First-principles data

HfSr2O4 (P4_2/ncm), (001) facet by the study of adsorption in HSE06+D4 (starting from r2SCAN's structures) → energy of adsorption of fluorine from D4-corrected HSE06 0.76 eV
CaFe2O4-type La2BaO4, (001) facet by the study of adsorption in HSE06+D4 (starting from r2SCAN's structures) → energy of adsorption of fluorine from D4-corrected HSE06 0.496 eV
SrBe3O4 (P-62c), (10-10) surface by the study of adsorption in HSE06+D4 (starting from r2SCAN's structures) → energy of adsorption of fluorine from D4-corrected HSE06 1.365 eV